At the r2SCAN level, an O vacancy near the interface of amorphous ZrO2 on amorphous Al2O3 (0.5 Å into the amorphous Al2O3 from interface 2, at a site bonded to 2 Al + 1 Zr) (remark: one site in one model; the same calculation in HSE06 missed its lab check) shows an E(+1/0) − EV, with EV of amorphous ZrO2 of 2.49 eV.